Calculated properties

Calculations on an O atom (bonded to 3 In and 1 Zn; 3.21 Å from the defect) at interstitial H (charge -1; as a hydroxyl; nearest metals In at 2.3 Å, Zn at 2.4 Å, In at 2.5 Å, In at 2.7 Å and In at 2.9 Å) in amorphous oxide with a metal composition of In:Ga:Zn = 10:1:1 with DFT (r2SCAN) (remark: not checked against measurements; a learned potential made the glass; it may ionize in a larger cell; metals trap two of the electrons, and in HSE06 such forms are almost never as stable as charge +1; includes a lasting rearrangement of the glass; without the cell's charged background, about 0.2 eV higher per unit of positive charge; with the core hole its sign may differ) yield an initial-state O 1s core-level binding energy shift relative to the O average in the defect-free film of 0.05 eV and an initial-state O 1s core-level shift (CLS) from the same atom's binding energy in the pristine structure of -0.08 eV. Calculations on an O atom (bonded to 1 In and 3 Ga; 3.88 Å from the defect) at interstitial H (charge -1; as H on metal; nearest metals In at 1.8 Å, Ga at 1.9 Å, Ga at 2.6 Å, In at 2.7 Å and Ga at 3.2 Å) in amorphous In-Ga oxide (In:Ga = 1:2) with DFT (r2SCAN) (remark: not checked against measurements; a learned potential made the glass; usually not the lowest form at this charge; without the cell's charged background, about 0.2 eV higher per unit of positive charge; with the core hole its sign may differ) yield an initial-state O 1s core-level binding energy shift relative to the O average in the defect-free film of 0.85 eV and an initial-state O 1s core-level shift (CLS) from the same atom's binding energy in the pristine structure of -0.21 eV. Calculations on an O atom (bonded to 1 In and 3 Zn; 3.61 Å from the defect) at an O vacancy holding two H (charge 0; as two H on metals; the missing O was bonded to 2 Ga and 1 Zn; nearest metals Ga at 1.7 Å, Zn at 2.6 Å, Ga at 2.6 Å, Ga at 3.1 Å and Ga at 3.1 Å) in amorphous oxide with a metal composition of In:Ga:Zn = 1:2:1 with DFT (r2SCAN) (remark: not checked against measurements; a learned potential made the glass; includes a lasting rearrangement of the glass; with the core hole its sign may differ) yield an initial-state O 1s core-level binding energy shift relative to the O average in the defect-free film of -0.45 eV and an initial-state O 1s core-level shift (CLS) from the same atom's binding energy in the pristine structure of -0.08 eV. Calculations on an O atom (bonded to 1 In and 4 Zn; 2.44 Å from the defect) at interstitial H (charge +1; as a hydroxyl; nearest metals Zn at 2.4 Å, Zn at 2.5 Å, Zn at 2.6 Å, Zn at 2.7 Å and In at 2.7 Å) in amorphous In-Zn oxide (In:Zn = 1:2) with DFT (r2SCAN) (remark: not checked against measurements; a learned potential made the glass; without the cell's charged background, about 0.2 eV higher per unit of positive charge; with the core hole its sign may differ) yield an initial-state O 1s core-level binding energy shift relative to the O average in the defect-free film of 0.25 eV and an initial-state O 1s core-level shift (CLS) from the same atom's binding energy in the pristine structure of 0.12 eV. Calculations on an O atom (bonded to 2 In and 1 Zn; 2.85 Å from the defect) at an O vacancy with one H 2.2 Å away (charge -1; as H on metal; the missing O was bonded to 2 In and 1 Zn; the metals nearest to the vacant site are Zn at 1.7 Å, In at 2.0 Å, In at 2.4 Å, Zn at 2.9 Å and Ga at 3.5 Å) in amorphous oxide with a metal composition of In:Ga:Zn = 2:1:2 with DFT (r2SCAN) (remark: not checked against measurements; a learned potential made the glass; metals trap two of the electrons, and in HSE06 such forms are almost never as stable as charge +1; without the cell's charged background, about 0.2 eV higher per unit of positive charge; with the core hole its sign may differ) yield an initial-state O 1s core-level binding energy shift relative to the O average in the defect-free film of -0.22 eV and an initial-state O 1s core-level shift (CLS) from the same atom's binding energy in the pristine structure of 0.49 eV. With DFT (r2SCAN), we obtain for an O atom (bonded to 2 Ga and 1 Zn; to 3 Ga and 1 Zn without the defect; 3.12 Å from the defect) at an O vacancy (charge 0; the missing O was bonded to 3 Ga; nearest metals Ga at 1.5 Å, Ga at 1.8 Å, Ga at 2.4 Å, Zn at 3.2 Å and Ga at 3.5 Å) in amorphous gallium-zinc oxide (5:1 Ga:Zn) (remark: not checked against measurements; a learned potential made the glass; with the core hole its sign may differ) an initial-state O 1s core-level binding energy shift relative to the O average in the defect-free film of -0.14 eV and an initial-state O 1s core-level shift (CLS) from the same atom's binding energy in the pristine structure of 0.02 eV. Calculations on an O atom (bonded to 4 In; 3.05 Å from the defect) at an O vacancy with one H 2.3 Å away (charge -1; as H on metal; the missing O was bonded to 3 In; the metals nearest to the vacant site are In at 1.3 Å, In at 2.0 Å, In at 2.5 Å, In at 3.7 Å and In at 3.8 Å) in amorphous In-Ga oxide (In:Ga = 3:1) with DFT (r2SCAN) (remark: not checked against measurements; a learned potential made the glass; the structure isn't a minimum in HSE06; it may ionize in a larger cell; metals trap two of the electrons, and in HSE06 such forms are almost never as stable as charge +1; without the cell's charged background, about 0.2 eV higher per unit of positive charge; with the core hole its sign may differ) yield an initial-state O 1s core-level binding energy shift relative to the O average in the defect-free film of 0.00 eV and an initial-state O 1s core-level shift (CLS) from the same atom's binding energy in the pristine structure of 0.13 eV. With DFT (r2SCAN), we obtain for an O atom (bonded to 4 In; 3.86 Å from the defect) at an O vacancy (charge +2; the missing O was bonded to 3 In; nearest metals In at 2.3 Å, In at 2.3 Å, In at 2.6 Å, In at 3.0 Å and In at 3.5 Å) in amorphous-phase In2O3 (remark: not checked against measurements; a learned potential made the glass; includes a lasting rearrangement of the glass; without the cell's charged background, about 0.2 eV higher per unit of positive charge; with the core hole its sign may differ) an initial-state O 1s core-level binding energy shift relative to the O average in the defect-free film of -0.21 eV and an initial-state O 1s core-level shift (CLS) from the same atom's binding energy in the pristine structure of 0.05 eV. With DFT (r2SCAN), we obtain for an O atom (bonded to 2 In and 1 Ga; 3.93 Å from the defect) at interstitial H (charge -1; as H on metal; nearest metals Ga at 1.6 Å, In at 2.8 Å, In at 3.1 Å, In at 3.3 Å and Ga at 3.3 Å) in amorphous oxide with a metal composition of In:Ga:Zn = 4:1:1 (remark: not checked against measurements; a learned potential made the glass; usually not the lowest form at this charge; without the cell's charged background, about 0.2 eV higher per unit of positive charge; with the core hole its sign may differ) an initial-state O 1s core-level binding energy shift relative to the O average in the defect-free film of -0.37 eV and an initial-state O 1s core-level shift (CLS) from the same atom's binding energy in the pristine structure of -0.18 eV. With DFT (r2SCAN), we obtain for an O atom (bonded to 4 Zn; 3.06 Å from the defect) at an O vacancy (charge 0; the missing O was bonded to 1 Ga and 3 Zn; nearest metals Ga at 1.6 Å, Zn at 1.7 Å, Zn at 1.9 Å, Zn at 2.4 Å and Zn at 3.4 Å) in amorphous oxide with a metal composition of In:Ga:Zn = 2:1:3 (remark: not checked against measurements; a learned potential made the glass; with the core hole its sign may differ) an initial-state O 1s core-level binding energy shift relative to the O average in the defect-free film of -0.07 eV and an initial-state O 1s core-level shift (CLS) from the same atom's binding energy in the pristine structure of 0.14 eV. With DFT (r2SCAN), we obtain for an O atom (bonded to 3 In and 1 Ga; 2.65 Å from the defect) at an O vacancy holding one H (charge +1; as H on metal; the missing O was bonded to 3 In and 1 Ga; nearest metals In at 2.2 Å, In at 2.2 Å, In at 2.2 Å, Ga at 2.3 Å and Ga at 4.0 Å) in amorphous indium-gallium oxide (2:1 In:Ga) (remark: not checked against measurements; a learned potential made the glass; without the cell's charged background, about 0.2 eV higher per unit of positive charge; with the core hole its sign may differ) an initial-state O 1s core-level binding energy shift relative to the O average in the defect-free film of 0.47 eV and an initial-state O 1s core-level shift (CLS) from the same atom's binding energy in the pristine structure of 0.20 eV. With DFT (r2SCAN), we obtain for an O atom (bonded to 1 In and 2 Ga; 3.57 Å from the defect) at an O vacancy holding one H (charge -1; as H on metal; the missing O was bonded to 2 In and 2 Zn; nearest metals Zn at 1.8 Å, Zn at 2.0 Å, In at 2.1 Å, In at 2.6 Å and Zn at 3.8 Å) in amorphous-phase InGaZnO4 (remark: not checked against measurements; a learned potential made the glass; it may ionize in a larger cell; metals trap two of the electrons, and in HSE06 such forms are almost never as stable as charge +1; without the cell's charged background, about 0.2 eV higher per unit of positive charge; with the core hole its sign may differ) an initial-state O 1s core-level binding energy shift relative to the O average in the defect-free film of 0.18 eV and an initial-state O 1s core-level shift (CLS) from the same atom's binding energy in the pristine structure of 0.00 eV.